Computed values

formula & symmetry & system & method & remark & ε∞ (isotropic average) & long-wavelength index of refraction (isotropic average) \\
\hline
trigonal NiSrSeO₆ & P312 & under 4 GPa & DFT-LDA & doubtful & 5.786 & 2.405 \\